Calculated properties

1. gas-phase dissociation LaH(iPr)2 → LaH(iPr) + iPr: PBE0-D3(BJ)//ωB97X-D3(BJ) (remark: not checked against measurements) bond dissociation energy at 0 K 2.41 eV
2. gas-phase dissociation AlCl2(NHtBu) → AlCl(NHtBu) + Cl: CCSD(T)//ωB97X-D3(BJ) (remark: not checked against measurements) bond dissociation energy at 0 K 5.08 eV
3. gas-phase dissociation SnH(NMe2)2 → SnH(NMe2) + NMe2: CCSD(T)//ωB97X-D3(BJ) (remark: not checked against measurements) bond dissociation energy at 0 K 1.01 eV
4. gas-phase dissociation SbCl2(NEt2) → SbCl(NEt2) + Cl: B2GP-PLYP-D3(BJ)//ωB97X-D3(BJ) (remark: not checked against measurements) bond dissociation energy at 0 K 3.46 eV
5. bond scission in a free WCl5(NiPr2) molecule to form WCl5 and NiPr2: ωB97M-V//ωB97X-D3(BJ) (remark: not checked against measurements) bond dissociation energy at 0 K 1.69 eV
6. gas-phase dissociation VH(vinyl)3 → V(vinyl)3 + H: r2SCAN-D4//ωB97X-D3(BJ) (remark: not checked against measurements) bond dissociation energy at 0 K 2.10 eV
7. gas-phase dissociation MgCp(vinyl) → Mg(vinyl) + Cp: CCSD(T)//ωB97X-D3(BJ) (remark: not checked against measurements) bond dissociation energy at 0 K 3.73 eV
8. the gas-phase dissociation Cr(C2Me2)(CO)4 → Cr(CO)4 + MeC≡CMe, C2Me2: 2-butyne: ωB97M-V//ωB97X-D3(BJ) (remark: not checked against measurements) bond dissociation energy at 0 K 1.93 eV
9. gas-phase dissociation Hf(GeH3)(NMe2)3 → Hf(NMe2)3 + GeH3: r2SCAN-D4//ωB97X-D3(BJ) (remark: not checked against measurements) bond dissociation energy at 0 K 3.03 eV
10. the gas-phase dissociation PdF(hfac) → Pd(hfac) + F, hfac: hexafluoroacetylacetonato: r2SCAN-D4//ωB97X-D3(BJ) (remark: not checked against measurements) bond dissociation energy at 0 K 3.53 eV
11. gas-phase dissociation AsH(OiPr)2 → As(OiPr)2 + H: B2GP-PLYP-D3(BJ)//ωB97X-D3(BJ) (remark: not checked against measurements) bond dissociation energy at 0 K 2.82 eV
12. gas-phase dissociation Cu(thd)2 → Cu(thd) + thd, thd: 2,2,6,6-tetramethyl-3,5-heptanedionato: PBE0-D3(BJ)//ωB97X-D3(BJ) (remark: not checked against measurements) bond dissociation energy at 0 K 3.37 eV
13. gas-phase dissociation Hf(EtCp) → Hf + EtCp: CCSD(T)//ωB97X-D3(BJ) (remark: not checked against measurements; spin-contaminated; an atom's spin-orbit lowering may be too small) bond dissociation energy at 0 K 4.35 eV
14. gas-phase dissociation HfCl4(NCMe) → HfCl4 + MeCN, NCMe: acetonitrile: CCSD(T)//ωB97X-D3(BJ) (remark: not checked against measurements) bond dissociation energy at 0 K 0.74 eV
15. the gas-phase dissociation Si(iBu)Cl3 → SiCl3 + iBu: CCSD(T)//ωB97X-D3(BJ) (remark: not checked against measurements) bond dissociation energy at 0 K 3.94 eV
16. gas-phase dissociation PdMe2(PMe3) → PdMe(PMe3) + CH3: r2SCAN-D4//ωB97X-D3(BJ) (remark: not checked against measurements) bond dissociation energy at 0 K 1.98 eV
17. gas-phase dissociation TeH(NEt2) → Te(NEt2) + H: ωB97M-V//ωB97X-D3(BJ) (remark: not checked against measurements) bond dissociation energy at 0 K 2.49 eV
18. gas-phase dissociation SbMe2(NHtBu) → SbMe2 + NHtBu: r2SCAN-D4//ωB97X-D3(BJ) (remark: not checked against measurements) bond dissociation energy at 0 K 2.32 eV
19. the gas-phase dissociation MnCp(CO)(NCMe) → MnCp(NCMe) + CO, NCMe: acetonitrile: B2GP-PLYP-D3(BJ)//ωB97X-D3(BJ) (remark: not checked against measurements; a ground state's spin is unsure; spin-contaminated) bond dissociation energy at 0 K 0.22 eV
20. the gas-phase dissociation ScCl2(OtBu) → ScCl2 + OtBu: PBE0-D3(BJ)//ωB97X-D3(BJ) (remark: not checked against measurements) bond dissociation energy at 0 K 5.12 eV
21. gas-phase dissociation ZnMePh → ZnMe + Ph: CCSD(T)//ωB97X-D3(BJ) (remark: not checked against measurements) bond dissociation energy at 0 K 3.76 eV
22. gas-phase SiH(NiPr2) fragmenting into Si(NiPr2) and atomic hydrogen: CCSD(T)//ωB97X-D3(BJ) (remark: not checked against measurements) bond dissociation energy at 0 K 3.22 eV
23. gas-phase dissociation SbH2(NHtBu) → SbH2 + NHtBu: B2GP-PLYP-D3(BJ)//ωB97X-D3(BJ) (remark: not checked against measurements) bond dissociation energy at 0 K 2.35 eV
24. gas-phase dissociation ScCp2Br → ScCp2 + Br: ωB97M-V//ωB97X-D3(BJ) (remark: not checked against measurements) bond dissociation energy at 0 K 4.26 eV